r²SCAN run on In₂(CN₂)₃ (space group P312), Agᵢ center finished: volume that one added Ag atom takes up = 7.9 Å³, change of the cell's net moment with one Ag atom added = 0.00 μB